r2SCAN predicts that an O atom (bonded to 2 In and 1 Ga; 2.96 Å from the defect) at an O vacancy (charge +2; the missing O was bonded to 3 Ga; nearest metals Ga at 2.1 Å, Ga at 2.5 Å, Ga at 2.8 Å, Ga at 3.1 Å and Ga at 3.2 Å) in amorphous In-Ga oxide (In:Ga = 1:5) (remark: not checked against measurements; a learned potential made the glass; without the cell's charged background, about 0.2 eV higher per unit of positive charge; with the core hole its sign may differ) has an initial-state O 1s binding-energy shift (relative to its element's mean in the defect-free film) of -0.09 eV and an initial-state O 1s binding-energy shift (relative to the same atom without the defect) of -0.03 eV.

r2SCAN predicts that an O atom (bonded to 3 In and 1 Zn; 3.20 Å from the defect) at an O vacancy (charge 0; the missing O was bonded to 1 In and 3 Zn; nearest metals Zn at 1.7 Å, Zn at 1.7 Å, Zn at 1.7 Å, In at 2.5 Å and In at 3.4 Å) in amorphous ternary oxide containing indium and zinc in a mole ratio of 1 to 5 (remark: not checked against measurements; a learned potential made the glass; with the core hole its sign may differ) has an initial-state O 1s binding-energy shift (relative to its element's mean in the defect-free film) of 0.59 eV and an initial-state O 1s binding-energy shift (relative to the same atom without the defect) of 0.08 eV.

r2SCAN predicts that an O atom (bonded to 1 In and 2 Ga; 3.02 Å from the defect) at interstitial H (charge +1; as a hydroxyl; nearest metals Ga at 2.5 Å, Ga at 2.7 Å, Ga at 2.7 Å, In at 2.7 Å and Ga at 3.3 Å) in amorphous ternary oxide containing indium and gallium in a mole ratio of 1 to 2 (remark: not checked against measurements; a learned potential made the glass; without the cell's charged background, about 0.2 eV higher per unit of positive charge; with the core hole its sign may differ) has an initial-state O 1s binding-energy shift (relative to its element's mean in the defect-free film) of 0.05 eV and an initial-state O 1s binding-energy shift (relative to the same atom without the defect) of 0.20 eV.

r2SCAN gives an O atom (bonded to 1 In and 2 Ga; 2.73 Å from the defect) (the higher in shift of 2 such) at an O vacancy holding two H (charge +2; as one H on metal and a hydroxyl; the missing O was bonded to 1 In, 2 Ga and 1 Zn; nearest metals Ga at 1.8 Å, Ga at 2.3 Å, In at 2.4 Å, Zn at 2.8 Å and Ga at 3.4 Å) in amorphous In-Ga-Zn oxide (In:Ga:Zn = 2:3:1) (remark: not checked against measurements; a learned potential made the glass; without the cell's charged background, about 0.2 eV higher per unit of positive charge; with the core hole its sign may differ) an initial-state O 1s binding-energy shift (relative to its element's mean in the defect-free film) of -0.31 eV and an initial-state O 1s binding-energy shift (relative to the same atom without the defect) of 0.23 eV.

r2SCAN predicts that an O atom (bonded to 3 Ga; 2.89 Å from the defect) at interstitial H (charge -1; as a hydroxyl; nearest metals Zn at 2.4 Å, Ga at 2.4 Å, Ga at 2.4 Å, Ga at 2.5 Å and Ga at 2.7 Å) in a-InGaZnO (In:Ga:Zn = 1:4:1) (remark: not checked against measurements; a learned potential made the glass; metals trap two of the electrons, and in HSE06 such forms are almost never as stable as charge +1; includes a lasting rearrangement of the glass; without the cell's charged background, about 0.2 eV higher per unit of positive charge; with the core hole its sign may differ) has an initial-state O 1s binding-energy shift (relative to its element's mean in the defect-free film) of -0.25 eV and an initial-state O 1s binding-energy shift (relative to the same atom without the defect) of -0.53 eV.

r2SCAN predicts that an O atom (neighbours Ga at 1.84 Å (which has 4 O), Zn at 1.87 Å (4 O), Ga at 1.95 Å (3 O); 3.39 Å from the defect) at an O vacancy holding one H (charge -1; as H on metal; the missing O was bonded to 1 Ga and 3 Zn; nearest metals Zn at 1.9 Å, Zn at 2.0 Å, Ga at 2.1 Å, Zn at 2.7 Å and Ga at 2.8 Å) in a-InGaZnO (In:Ga:Zn = 1:3:6) (remark: not checked against measurements; a learned potential made the glass; metals trap two of the electrons, and in HSE06 such forms are almost never as stable as charge +1; without the cell's charged background, about 0.2 eV higher per unit of positive charge; with the core hole its sign may differ) has an initial-state O 1s binding-energy shift (relative to its element's mean in the defect-free film) of -0.14 eV and an initial-state O 1s binding-energy shift (relative to the same atom without the defect) of -0.59 eV.

r2SCAN predicts that an O atom (neighbours Ga at 1.87 Å (which has 4 O), Ga at 1.90 Å (5 O), Ga at 1.92 Å (4 O); 2.57 Å from the defect) at interstitial H (charge -1; as H on metal; nearest metals Ga at 1.7 Å, Zn at 1.7 Å, Ga at 3.0 Å, Ga at 3.1 Å and Ga at 3.2 Å) in amorphous ternary oxide containing gallium and zinc in a mole ratio of 5 to 1 (remark: not checked against measurements; a learned potential made the glass; usually not the lowest form at this charge; includes a lasting rearrangement of the glass; without the cell's charged background, about 0.2 eV higher per unit of positive charge; with the core hole its sign may differ) has an initial-state O 1s binding-energy shift (relative to its element's mean in the defect-free film) of -0.04 eV and an initial-state O 1s binding-energy shift (relative to the same atom without the defect) of -0.48 eV.

r2SCAN gives an O atom (bonded to 2 In and 2 Zn; to 2 In and 1 Zn without the defect; 3.12 Å from the defect) at interstitial H (charge -1; as H on metal; nearest metals Zn at 1.6 Å, Zn at 2.2 Å, Zn at 2.7 Å, In at 2.8 Å and Zn at 3.0 Å) in amorphous ternary oxide containing indium and zinc in a mole ratio of 2 to 1 (remark: not checked against measurements; a learned potential made the glass; usually not the lowest form at this charge; includes a lasting rearrangement of the glass; without the cell's charged background, about 0.2 eV higher per unit of positive charge; with the core hole its sign may differ) an initial-state O 1s binding-energy shift (relative to its element's mean in the defect-free film) of 0.10 eV and an initial-state O 1s binding-energy shift (relative to the same atom without the defect) of 0.08 eV.

r2SCAN gives an O atom (bonded to 2 Ga and 1 Zn; 3.60 Å from the defect) at interstitial H (charge +1; as a hydroxyl; nearest metals Ga at 2.5 Å, Zn at 2.6 Å, Ga at 3.2 Å, Zn at 3.3 Å and Ga at 3.3 Å) in amorphous ternary oxide containing gallium and zinc in a mole ratio of 2 to 1 (remark: not checked against measurements; a learned potential made the glass; includes a lasting rearrangement of the glass; without the cell's charged background, about 0.2 eV higher per unit of positive charge; with the core hole its sign may differ) an initial-state O 1s binding-energy shift (relative to its element's mean in the defect-free film) of -0.30 eV and an initial-state O 1s binding-energy shift (relative to the same atom without the defect) of 0.33 eV.

r2SCAN gives an O atom (bonded to 3 Ga; 2.66 Å from the defect) at an O vacancy (charge 0; the missing O was bonded to 1 In, 1 Ga and 1 Zn; nearest metals Ga at 1.6 Å, Zn at 1.8 Å, In at 2.5 Å, Zn at 3.2 Å and Ga at 3.3 Å) in amorphous In-Ga-Zn oxide (In:Ga:Zn = 1:2:1) (remark: not checked against measurements; a learned potential made the glass; with the core hole its sign may differ) an initial-state O 1s binding-energy shift (relative to its element's mean in the defect-free film) of 0.42 eV and an initial-state O 1s binding-energy shift (relative to the same atom without the defect) of -0.23 eV.

r2SCAN predicts that an O atom (bonded to 1 In, 1 Ga and 1 Zn; 2.74 Å from the defect) at an O vacancy with one H 3.5 Å away (charge -1; as H on metal; the missing O was bonded to 1 Ga and 3 Zn; the metals nearest to the vacant site are Zn at 1.5 Å, Ga at 1.7 Å, Zn at 2.0 Å, In at 3.3 Å and Ga at 3.5 Å) in a-InGaZnO (In:Ga:Zn = 3:2:1) (remark: not checked against measurements; a learned potential made the glass; metals trap two of the electrons, and in HSE06 such forms are almost never as stable as charge +1; without the cell's charged background, about 0.2 eV higher per unit of positive charge; with the core hole its sign may differ) has an initial-state O 1s binding-energy shift (relative to its element's mean in the defect-free film) of -0.25 eV and an initial-state O 1s binding-energy shift (relative to the same atom without the defect) of -0.15 eV.

r2SCAN gives an O atom (bonded to 2 In and 2 Zn; 3.29 Å from the defect) at an O vacancy holding one H (charge +1; as H on metal; the missing O was bonded to 2 In and 2 Zn; nearest metals Zn at 1.9 Å, In at 2.1 Å, In at 2.2 Å, Zn at 2.7 Å and Zn at 3.4 Å) in amorphous In-Zn oxide (In:Zn = 1:2) (remark: not checked against measurements; a learned potential made the glass; includes a lasting rearrangement of the glass; without the cell's charged background, about 0.2 eV higher per unit of positive charge; with the core hole its sign may differ) an initial-state O 1s binding-energy shift (relative to its element's mean in the defect-free film) of 0.00 eV and an initial-state O 1s binding-energy shift (relative to the same atom without the defect) of 0.00 eV.

r2SCAN gives an O atom (bonded to 2 In and 2 Ga; 2.84 Å from the defect) at interstitial H (charge -1; as H on metal; nearest metals Ga at 1.6 Å, Ga at 2.9 Å, In at 2.9 Å, In at 3.0 Å and Ga at 3.2 Å) in amorphous ternary oxide containing indium and gallium in a mole ratio of 3 to 1 (remark: not checked against measurements; a learned potential made the glass; usually not the lowest form at this charge; without the cell's charged background, about 0.2 eV higher per unit of positive charge; with the core hole its sign may differ) an initial-state O 1s binding-energy shift (relative to its element's mean in the defect-free film) of 0.22 eV and an initial-state O 1s binding-energy shift (relative to the same atom without the defect) of -0.17 eV.

r2SCAN gives an O atom (bonded to 2 In and 1 Ga; 3.64 Å from the defect) at interstitial H (charge -1; as H on metal; nearest metals In at 1.8 Å, Ga at 2.5 Å, Ga at 2.8 Å, Ga at 2.9 Å and Ga at 3.0 Å) in amorphous ternary oxide containing indium and gallium in a mole ratio of 2 to 1 (remark: not checked against measurements; a learned potential made the glass; usually not the lowest form at this charge; includes a lasting rearrangement of the glass; without the cell's charged background, about 0.2 eV higher per unit of positive charge; with the core hole its sign may differ) an initial-state O 1s binding-energy shift (relative to its element's mean in the defect-free film) of 0.27 eV and an initial-state O 1s binding-energy shift (relative to the same atom without the defect) of 0.09 eV.

r2SCAN predicts that an O atom (bonded to 4 Zn; 3.96 Å from the defect) at an O vacancy (charge 0; the missing O was bonded to 2 In and 2 Zn; nearest metals Zn at 1.6 Å, In at 1.9 Å, In at 2.4 Å, Zn at 2.6 Å and Ga at 3.3 Å) in amorphous In-Ga-Zn oxide (In:Ga:Zn = 1:1:2) (remark: not checked against measurements; a learned potential made the glass; with the core hole its sign may differ) has an initial-state O 1s binding-energy shift (relative to its element's mean in the defect-free film) of 0.30 eV and an initial-state O 1s binding-energy shift (relative to the same atom without the defect) of 0.03 eV.

r2SCAN gives an O atom (bonded to 4 In; 3.29 Å from the defect) at interstitial H (charge -1; as a hydroxyl; nearest metals Zn at 2.5 Å, Zn at 2.7 Å, In at 2.8 Å, In at 2.8 Å and In at 3.0 Å) in amorphous In-Zn oxide (In:Zn = 1:1) (remark: not checked against measurements; a learned potential made the glass; it may ionize in a larger cell; metals trap two of the electrons, and in HSE06 such forms are almost never as stable as charge +1; without the cell's charged background, about 0.2 eV higher per unit of positive charge; with the core hole its sign may differ) an initial-state O 1s binding-energy shift (relative to its element's mean in the defect-free film) of -0.05 eV and an initial-state O 1s binding-energy shift (relative to the same atom without the defect) of 0.13 eV.

r2SCAN gives an O atom (bonded to 2 Ga and 1 Zn; 1.87 Å from the defect) at interstitial H (charge +1; as a hydroxyl; nearest metals Zn at 2.3 Å, Zn at 2.4 Å, Ga at 2.6 Å, Zn at 2.7 Å and Zn at 3.1 Å) in amorphous ternary oxide containing gallium and zinc in a mole ratio of 1 to 2 (remark: not checked against measurements; a learned potential made the glass; includes a lasting rearrangement of the glass; without the cell's charged background, about 0.2 eV higher per unit of positive charge; with the core hole its sign may differ) an initial-state O 1s binding-energy shift (relative to its element's mean in the defect-free film) of 0.54 eV and an initial-state O 1s binding-energy shift (relative to the same atom without the defect) of 0.28 eV.

r2SCAN gives an O atom (bonded to 2 In and 2 Zn; 3.80 Å from the defect) at an O vacancy (charge +2; the missing O was bonded to 3 In and 1 Zn; nearest metals In at 2.1 Å, In at 2.4 Å, In at 2.7 Å, Zn at 2.8 Å and Zn at 3.4 Å) in a-InGaZnO (In:Ga:Zn = 2:1:3) (remark: not checked against measurements; a learned potential made the glass; includes a lasting rearrangement of the glass; without the cell's charged background, about 0.2 eV higher per unit of positive charge; with the core hole its sign may differ) an initial-state O 1s binding-energy shift (relative to its element's mean in the defect-free film) of 0.19 eV and an initial-state O 1s binding-energy shift (relative to the same atom without the defect) of -0.38 eV.

r2SCAN gives an O atom (bonded to 1 In, 1 Ga and 1 Zn; 3.04 Å from the defect) at an O vacancy holding two H (charge 0; as two H on metals; the missing O was bonded to 2 In and 2 Zn; nearest metals In at 2.0 Å, Zn at 2.0 Å, Zn at 2.2 Å, In at 2.7 Å and Ga at 3.3 Å) in amorphous InGaZnO4 quenched at 3 K/ps (remark: not checked against measurements; a learned potential made the glass; with the core hole its sign may differ) an initial-state O 1s binding-energy shift (relative to its element's mean in the defect-free film) of -0.11 eV and an initial-state O 1s binding-energy shift (relative to the same atom without the defect) of 0.18 eV.

r2SCAN gives an O atom (bonded to 3 In and 1 Ga; 2.52 Å from the defect) at an O vacancy holding two H (charge 0; as two H on metals; the missing O was bonded to 2 In and 1 Ga; nearest metals In at 1.8 Å, In at 2.1 Å, Ga at 2.9 Å, In at 3.2 Å and In at 3.5 Å) in a-InGaZnO (In:Ga:Zn = 10:1:1) (remark: not checked against measurements; a learned potential made the glass; with the core hole its sign may differ) an initial-state O 1s binding-energy shift (relative to its element's mean in the defect-free film) of 0.41 eV and an initial-state O 1s binding-energy shift (relative to the same atom without the defect) of 0.12 eV.

r2SCAN predicts that an O atom (bonded to 4 In; 3.25 Å from the defect) at an O vacancy holding one H (charge +1; as H on metal; the missing O was bonded to 4 In; nearest metals In at 2.1 Å, In at 2.2 Å, In at 2.6 Å, In at 2.6 Å and In at 3.7 Å) in a-InGaZnO (In:Ga:Zn = 3:1:1) (remark: not checked against measurements; a learned potential made the glass; without the cell's charged background, about 0.2 eV higher per unit of positive charge; with the core hole its sign may differ) has an initial-state O 1s binding-energy shift (relative to its element's mean in the defect-free film) of 0.50 eV and an initial-state O 1s binding-energy shift (relative to the same atom without the defect) of 0.08 eV.

r2SCAN predicts that an O atom (bonded to 4 In; 2.71 Å from the defect) at an O vacancy (charge +2; the missing O was bonded to 4 In; nearest metals In at 2.2 Å, In at 2.6 Å, In at 2.7 Å, In at 2.8 Å and In at 3.6 Å) in amorphous In2O3 (remark: not checked against measurements; a learned potential made the glass; includes a lasting rearrangement of the glass; without the cell's charged background, about 0.2 eV higher per unit of positive charge; with the core hole its sign may differ) has an initial-state O 1s binding-energy shift (relative to its element's mean in the defect-free film) of 0.13 eV and an initial-state O 1s binding-energy shift (relative to the same atom without the defect) of 0.31 eV.

r2SCAN gives an O atom (bonded to 3 In; 3.81 Å from the defect) at an O vacancy holding one H (charge +1; as H on metal; the missing O was bonded to 3 In and 1 Zn; nearest metals In at 1.8 Å, In at 2.0 Å, Zn at 2.2 Å, In at 2.4 Å and In at 3.4 Å) in amorphous ternary oxide containing indium and zinc in a mole ratio of 5 to 1 (remark: not checked against measurements; a learned potential made the glass; includes a lasting rearrangement of the glass; without the cell's charged background, about 0.2 eV higher per unit of positive charge; with the core hole its sign may differ) an initial-state O 1s binding-energy shift (relative to its element's mean in the defect-free film) of -0.41 eV and an initial-state O 1s binding-energy shift (relative to the same atom without the defect) of -0.01 eV.

r2SCAN gives an O atom (bonded to 3 In; 3.80 Å from the defect) at an O vacancy with one H 3.0 Å away (charge -1; as H on metal; the missing O was bonded to 1 Ga and 2 Zn; the metals nearest to the vacant site are Ga at 1.6 Å, Zn at 1.7 Å, Zn at 2.0 Å, Zn at 3.0 Å and Zn at 3.2 Å) in a-InGaZnO (In:Ga:Zn = 5:1:3) (remark: not checked against measurements; a learned potential made the glass; it may ionize in a larger cell; metals trap two of the electrons, and in HSE06 such forms are almost never as stable as charge +1; without the cell's charged background, about 0.2 eV higher per unit of positive charge; with the core hole its sign may differ) an initial-state O 1s binding-energy shift (relative to its element's mean in the defect-free film) of -0.46 eV and an initial-state O 1s binding-energy shift (relative to the same atom without the defect) of -0.04 eV.

r2SCAN predicts that an O atom (of a hydroxyl; neighbours Ga at 1.83 Å (which has 4 O), Ga at 2.04 Å (5 O); H at 0.968 Å; 0.97 Å from the defect) at an O vacancy holding two H (charge +2; as one H on metal and a hydroxyl; the missing O was bonded to 2 Ga and 1 Zn; nearest metals Ga at 1.7 Å, Ga at 1.9 Å, Zn at 2.3 Å, Zn at 2.7 Å and Ga at 3.4 Å) in amorphous ternary oxide containing gallium and zinc in a mole ratio of 1 to 1 (remark: not checked against measurements; a learned potential made the glass; without the cell's charged background, about 0.2 eV higher per unit of positive charge; with the core hole its sign may differ) has an initial-state O 1s binding-energy shift (relative to its element's mean in the defect-free film) of 1.12 eV and an initial-state O 1s binding-energy shift (relative to the same atom without the defect) of 1.84 eV.

r2SCAN predicts that an O atom (neighbours Ga at 1.82 Å (which has 4 O), Ga at 2.08 Å (4 O), In at 2.15 Å (6 O), In at 2.27 Å (6 O); 2.36 Å from the defect) at an O vacancy (charge 0; the missing O was bonded to 1 In and 2 Ga; nearest metals In at 1.5 Å, Ga at 1.8 Å, Ga at 2.5 Å, Ga at 3.0 Å and Ga at 3.6 Å) in amorphous ternary oxide containing indium and gallium in a mole ratio of 1 to 1 (remark: not checked against measurements; a learned potential made the glass; with the core hole its sign may differ) has an initial-state O 1s binding-energy shift (relative to its element's mean in the defect-free film) of 0.66 eV and an initial-state O 1s binding-energy shift (relative to the same atom without the defect) of 0.50 eV.

r2SCAN predicts that an O atom (bonded to 1 Ga and 3 Zn; 3.21 Å from the defect) at interstitial H (charge +1; as a hydroxyl; nearest metals Ga at 2.4 Å, Zn at 2.4 Å, Ga at 2.9 Å, Zn at 3.0 Å and In at 3.3 Å) in a-InGaZnO (In:Ga:Zn = 2:1:2) (remark: not checked against measurements; a learned potential made the glass; without the cell's charged background, about 0.2 eV higher per unit of positive charge; with the core hole its sign may differ) has an initial-state O 1s binding-energy shift (relative to its element's mean in the defect-free film) of 0.47 eV and an initial-state O 1s binding-energy shift (relative to the same atom without the defect) of -0.02 eV.

r2SCAN gives an O atom (bonded to 4 Zn; 3.41 Å from the defect) at an O vacancy (charge 0; the missing O was bonded to 1 In and 3 Zn; nearest metals Zn at 1.6 Å, Zn at 1.8 Å, Zn at 1.8 Å, In at 2.6 Å and Zn at 3.1 Å) in amorphous In-Zn oxide (In:Zn = 1:3) (remark: not checked against measurements; a learned potential made the glass; with the core hole its sign may differ) an initial-state O 1s binding-energy shift (relative to its element's mean in the defect-free film) of -0.53 eV and an initial-state O 1s binding-energy shift (relative to the same atom without the defect) of -0.02 eV.

r2SCAN predicts that an O atom (bonded to 3 Ga; 2.97 Å from the defect) at an O vacancy holding one H (charge +1; as H on metal; the missing O was bonded to 1 Ga and 3 Zn; nearest metals Zn at 1.9 Å, Zn at 1.9 Å, Ga at 2.4 Å, Zn at 3.0 Å and Ga at 3.4 Å) in a-InGaZnO (In:Ga:Zn = 1:3:2) (remark: not checked against measurements; a learned potential made the glass; without the cell's charged background, about 0.2 eV higher per unit of positive charge; with the core hole its sign may differ) has an initial-state O 1s binding-energy shift (relative to its element's mean in the defect-free film) of 0.12 eV and an initial-state O 1s binding-energy shift (relative to the same atom without the defect) of 0.47 eV.

r2SCAN predicts that an O atom (bonded to 4 Zn; 3.38 Å from the defect) at interstitial H (charge +1; as a hydroxyl; nearest metals Zn at 2.4 Å, Zn at 2.4 Å, Zn at 2.5 Å, Zn at 2.6 Å and Zn at 2.8 Å) in amorphous Ga-Zn oxide (Ga:Zn = 1:5) (remark: not checked against measurements; a learned potential made the glass; includes a lasting rearrangement of the glass; without the cell's charged background, about 0.2 eV higher per unit of positive charge; with the core hole its sign may differ) has an initial-state O 1s binding-energy shift (relative to its element's mean in the defect-free film) of 0.37 eV and an initial-state O 1s binding-energy shift (relative to the same atom without the defect) of -0.01 eV.